DFT (r2SCAN) run on amorphous GaZnO_x (Ga/Zn = 2/1), O atom (bonded to 2 Ga and 1 Zn; 2.69 Å from the defect) at an O vacancy holding one H (charge +1; as H on metal; the missing O was bonded to 3 Ga; nearest metals Ga at 1.6 Å, Ga at 2.2 Å, Ga at 2.7 Å, Zn at 3.2 Å and Ga at 3.5 Å) (remark: such values missed their lab check; a learned potential made the glass) finished: quadrupole coupling C_Q of ¹⁷O = 4.03 MHz, field-gradient asymmetry η = 0.72
LAK on r2SCAN geometries run on a-In2O3, O atom (bonded to 4 In; 3.04 Å from the defect) (the higher in coupling of 2 such) at an O vacancy holding one H (charge +1; as H on metal; the missing O was bonded to 4 In; nearest metals In at 2.0 Å, In at 2.4 Å, In at 2.5 Å, In at 2.6 Å and In at 3.4 Å) (remark: such values missed their lab check; a learned potential made the glass) finished: quadrupole coupling C_Q of ¹⁷O = 1.96 MHz
HSE06 on r2SCAN geometries run on amorphous InGaO_x (In/Ga = 1/2), O atom (bonded to 1 In and 2 Ga; 2.61 Å from the defect) at an O vacancy holding one H (charge -1; as H on metal; the missing O was bonded to 2 In and 2 Ga; nearest metals In at 1.8 Å, Ga at 2.0 Å, In at 2.1 Å, Ga at 2.5 Å and Ga at 3.7 Å) (remark: such values missed their lab check; a learned potential made the glass; metals trap two of the electrons, and in HSE06 such forms are almost never as stable as charge +1) finished: quadrupole coupling C_Q of ¹⁷O = 5.71 MHz
LAK on r2SCAN geometries run on amorphous In-Ga-Zn oxide (In:Ga:Zn = 1:4:1), O atom (bonded to 1 In, 1 Ga and 1 Zn; 2.81 Å from the defect) at an O vacancy holding two H (charge +2; as one H on metal and a hydroxyl; the missing O was bonded to 3 Ga and 1 Zn; nearest metals Ga at 1.8 Å, Ga at 2.0 Å, Ga at 2.4 Å, Zn at 2.7 Å and Ga at 3.5 Å) (remark: such values missed their lab check; a learned potential made the glass) finished: quadrupole coupling C_Q of ¹⁷O = 4.79 MHz
LAK on r2SCAN geometries run on amorphous In-Zn oxide (In:Zn = 1:1), O atom (bonded to 4 In; 3.23 Å from the defect) at interstitial H (charge -1; as a hydroxyl; nearest metals Zn at 2.5 Å, In at 2.6 Å, In at 2.8 Å, Zn at 2.8 Å and In at 3.5 Å) (remark: such values missed their lab check; a learned potential made the glass; it may ionize in a larger cell; metals trap two of the electrons, and in HSE06 such forms are almost never as stable as charge +1; includes a lasting rearrangement of the glass) finished: quadrupole coupling C_Q of ¹⁷O = 2.65 MHz
r2SCAN with semicore states run on amorphous InZnO_x (In/Zn = 5/1), O atom (bonded to 3 In and 1 Zn at 1.98 to 2.28 Å), quenched, defect-free, sample ID 5 (remark: such values missed their lab check; a learned potential made the glass) finished: quadrupole coupling C_Q of ¹⁷O = 1.58 MHz
HSE06 on r2SCAN geometries run on amorphous GaZnO_x (Ga/Zn = 1/1), O atom (neighbours Ga at 1.86 Å (which has 4 O), Ga at 1.98 Å (5 O), Zn at 2.01 Å (4 O), Zn at 2.18 Å (5 O); 3.94 Å from the defect) at interstitial H (charge -1; as H on metal; nearest metals Zn at 1.6 Å, Zn at 1.7 Å, Ga at 3.2 Å, Ga at 3.2 Å and Ga at 3.5 Å) (remark: such values missed their lab check; a learned potential made the glass; usually not the lowest form at this charge; includes a lasting rearrangement of the glass; the sign means little, as η is near 1) finished: quadrupole coupling C_Q of ¹⁷O = 3.18 MHz, field-gradient asymmetry η = 0.89
LAK on r2SCAN geometries run on non-crystalline In–Ga–Zn oxide with [In]:[Ga]:[Zn] = 1:3:2, O atom (bonded to 1 In, 2 Ga and 1 Zn; to 1 In and 2 Ga without the defect; 3.30 Å from the defect) at an O vacancy (charge +2; the missing O was bonded to 1 In and 2 Ga; nearest metals Ga at 2.4 Å, In at 2.5 Å, Ga at 2.5 Å, Zn at 2.9 Å and Zn at 3.3 Å) (remark: such values missed their lab check; a learned potential made the glass) finished: quadrupole coupling C_Q of ¹⁷O = -2.80 MHz
LAK on r2SCAN geometries run on non-crystalline In–Ga–Zn oxide with [In]:[Ga]:[Zn] = 1:1:4, O atom (bonded to 1 Ga and 3 Zn at 1.87 to 2.07 Å), quenched, defect-free, sample ID 6 (remark: such values missed their lab check; a learned potential made the glass) finished: quadrupole coupling C_Q of ¹⁷O = -2.53 MHz
LAK on r2SCAN geometries run on amorphous GaZnO_x (Ga/Zn = 1/2), O atom (neighbours Ga at 1.85 Å (which has 4 O), Ga at 1.88 Å (4 O), Zn at 1.97 Å (4 O); 2.4 Å from the defect) at interstitial H (charge -1; as H on metal; nearest metals Zn at 1.6 Å, Zn at 2.0 Å, Zn at 2.4 Å, Ga at 2.5 Å and Ga at 2.9 Å) (remark: such values missed their lab check; a learned potential made the glass; usually not the lowest form at this charge; includes a lasting rearrangement of the glass) finished: quadrupole coupling C_Q of ¹⁷O = 4.19 MHz, field-gradient asymmetry η = 0.41
LAK on r2SCAN geometries run on amorphous InGaO_x (In/Ga = 1/5), O atom (bonded to 1 In and 2 Ga at 1.86 to 2.20 Å) (the lower in coupling of 2 such), quenched, defect-free, sample ID 8 (remark: such values missed their lab check; a learned potential made the glass) finished: quadrupole coupling C_Q of ¹⁷O = 3.20 MHz
DFT (r2SCAN) run on InGaZnO4 in a low-density amorphous state at 5.53 g/cm³, O atom (bonded to 1 Ga and 2 Zn; 3.92 Å from the defect) at an O vacancy holding two H (charge 0; as two H on metals; the missing O was bonded to 3 In and 1 Ga; nearest metals Ga at 1.9 Å, In at 2.3 Å, In at 2.4 Å, In at 2.8 Å and Zn at 3.3 Å) (remark: such values missed their lab check; a learned potential made the glass; includes a lasting rearrangement of the glass) finished: quadrupole coupling C_Q of ¹⁷O = 4.47 MHz, field-gradient asymmetry η = 0.68
HSE06 on r2SCAN geometries run on non-crystalline In–Ga–Zn oxide with [In]:[Ga]:[Zn] = 3:2:1, O atom (bonded to 3 In and 1 Zn; to 3 In and 2 Zn without the defect; 2.22 Å from the defect) at an O vacancy holding one H (charge -1; as H on metal; the missing O was bonded to 2 In, 1 Ga and 1 Zn; nearest metals Ga at 1.9 Å, Zn at 2.1 Å, In at 2.2 Å, In at 2.4 Å and In at 3.6 Å) (remark: such values missed their lab check; a learned potential made the glass; it may ionize in a larger cell; metals trap two of the electrons, and in HSE06 such forms are almost never as stable as charge +1) finished: quadrupole coupling C_Q of ¹⁷O = -3.50 MHz
HSE06 on r2SCAN geometries run on non-crystalline In–Ga–Zn oxide with [In]:[Ga]:[Zn] = 2:1:3, O atom (bonded to 1 Ga and 3 Zn; 2.77 Å from the defect) at interstitial H (charge -1; as H on metal; nearest metals In at 1.8 Å, Ga at 1.9 Å, Zn at 2.5 Å, Zn at 3.2 Å and In at 3.3 Å) (remark: such values missed their lab check; a learned potential made the glass; usually not the lowest form at this charge; includes a lasting rearrangement of the glass) finished: quadrupole coupling C_Q of ¹⁷O = 2.77 MHz
LAK on r2SCAN geometries run on non-crystalline In–Ga–Zn oxide with [In]:[Ga]:[Zn] = 1:3:6, O atom (bonded to 1 Ga and 3 Zn; 3.18 Å from the defect) at an O vacancy (charge +2; the missing O was bonded to 1 Ga and 3 Zn; nearest metals Zn at 2.3 Å, Zn at 2.5 Å, Zn at 2.6 Å, Ga at 2.8 Å and Zn at 3.2 Å) (remark: such values missed their lab check; a learned potential made the glass; includes a lasting rearrangement of the glass) finished: quadrupole coupling C_Q of ¹⁷O = -3.23 MHz
LAK on r2SCAN geometries run on non-crystalline In–Ga–Zn oxide with [In]:[Ga]:[Zn] = 5:1:6, O atom (bonded to 2 In and 1 Zn; to 3 In and 1 Zn without the defect; 2.94 Å from the defect) at an O vacancy holding one H (charge +1; as H on metal; the missing O was bonded to 1 In and 2 Zn; nearest metals Zn at 1.9 Å, Zn at 2.0 Å, In at 2.3 Å, Zn at 2.8 Å and Zn at 3.1 Å) (remark: such values missed their lab check; a learned potential made the glass; includes a lasting rearrangement of the glass) finished: quadrupole coupling C_Q of ¹⁷O = 2.20 MHz
LAK on r2SCAN geometries run on amorphous InZnO_x (In/Zn = 1/3), O atom (bonded to 1 In and 3 Zn; 3.64 Å from the defect) at an O vacancy (charge +2; the missing O was bonded to 1 In and 3 Zn; nearest metals Zn at 2.2 Å, Zn at 2.4 Å, Zn at 2.4 Å, In at 2.6 Å and Zn at 3.1 Å) (remark: such values missed their lab check; a learned potential made the glass) finished: quadrupole coupling C_Q of ¹⁷O = -3.43 MHz
LAK on r2SCAN geometries run on non-crystalline In–Ga–Zn oxide with [In]:[Ga]:[Zn] = 1:1:2, O atom (bonded to 1 Ga and 3 Zn; 2.51 Å from the defect) at interstitial H (charge -1; as H on metal; nearest metals Ga at 1.6 Å, In at 2.2 Å, Zn at 2.6 Å, Zn at 2.7 Å and Ga at 3.6 Å) (remark: such values missed their lab check; a learned potential made the glass; usually not the lowest form at this charge; includes a lasting rearrangement of the glass) finished: quadrupole coupling C_Q of ¹⁷O = -1.77 MHz
DFT (r2SCAN) run on non-crystalline In–Ga–Zn oxide with [In]:[Ga]:[Zn] = 3:1:1, O atom (bonded to 2 In and 1 Zn; 2.99 Å from the defect) at an O vacancy holding two H (charge +2; as one H on metal and a hydroxyl; the missing O was bonded to 3 In and 1 Zn; nearest metals In at 2.1 Å, In at 2.2 Å, Zn at 2.7 Å, In at 2.7 Å and Zn at 2.9 Å) (remark: such values missed their lab check; a learned potential made the glass) finished: quadrupole coupling C_Q of ¹⁷O = 4.23 MHz, field-gradient asymmetry η = 0.81
LAK on r2SCAN geometries run on amorphous In-Ga-Zn oxide (In:Ga:Zn = 2:1:1), O atom (bonded to 3 In and 1 Ga; 3.00 Å from the defect) at an O vacancy holding one H (charge -1; as H on metal; the missing O was bonded to 1 In, 2 Ga and 1 Zn; nearest metals Ga at 1.6 Å, Ga at 1.6 Å, Zn at 2.1 Å, In at 2.1 Å and In at 3.7 Å) (remark: such values missed their lab check; a learned potential made the glass; it may ionize in a larger cell; metals trap two of the electrons, and in HSE06 such forms are almost never as stable as charge +1) finished: quadrupole coupling C_Q of ¹⁷O = -1.40 MHz
LAK on r2SCAN geometries run on amorphous InZnO_x (In/Zn = 1/5), O atom (bonded to 1 In and 3 Zn at 1.97 to 2.14 Å), quenched, defect-free, sample ID 4 (remark: such values missed their lab check; a learned potential made the glass) finished: quadrupole coupling C_Q of ¹⁷O = 3.70 MHz
DFT (r2SCAN) run on non-crystalline In–Ga–Zn oxide with [In]:[Ga]:[Zn] = 4:1:1, O atom (bonded to 3 In; to 3 In and 1 Ga without the defect; 2.87 Å from the defect) at an O vacancy with one H 4.2 Å away (charge -1; as H on metal; the missing O was bonded to 1 In and 2 Ga; the metals nearest to the vacant site are Zn at 1.7 Å, In at 1.8 Å, In at 2.3 Å, In at 2.4 Å and Ga at 3.5 Å) (remark: such values missed their lab check; a learned potential made the glass; metals trap two of the electrons, and in HSE06 such forms are almost never as stable as charge +1; the sign means little, as η is near 1) finished: quadrupole coupling C_Q of ¹⁷O = 3.12 MHz, field-gradient asymmetry η = 0.91
HSE06 on r2SCAN geometries run on a-Ga2O3, O atom (bonded to 3 Ga; 2.92 Å from the defect) at interstitial H (charge +1; as a hydroxyl; nearest metals Ga at 2.4 Å, Ga at 2.5 Å, Ga at 3.0 Å, Ga at 3.1 Å and Ga at 3.2 Å) (remark: such values missed their lab check; a learned potential made the glass) finished: quadrupole coupling C_Q of ¹⁷O = 4.51 MHz
LAK on r2SCAN geometries run on non-crystalline In–Ga–Zn oxide with [In]:[Ga]:[Zn] = 1:2:1, O atom (bonded to 1 In and 2 Ga; 2.89 Å from the defect) at an O vacancy holding one H (charge -1; as H on metal; the missing O was bonded to 2 In and 1 Ga; nearest metals Zn at 1.6 Å, Ga at 1.7 Å, In at 2.3 Å, In at 2.5 Å and In at 3.7 Å) (remark: such values missed their lab check; a learned potential made the glass; metals trap two of the electrons, and in HSE06 such forms are almost never as stable as charge +1) finished: quadrupole coupling C_Q of ¹⁷O = 5.47 MHz